Simulation summary

At the LAK on r2SCAN geometries level, an In atom (bonded to 5 O; to 6 O without the defect; 3.15 Å from the defect) at interstitial H (charge -1; as H on metal; nearest metals Zn at 1.7 Å, In at 1.8 Å, Zn at 2.9 Å, In at 3.2 Å and Ga at 3.3 Å) in low-density a-InGaZnO4 model with ρ = 4.75 g·cm⁻³ (remark: such values missed their lab check, which had only other elements; a learned potential made the glass; usually not the lowest form at this charge) shows a C_Q(¹¹⁵In) of -259 MHz.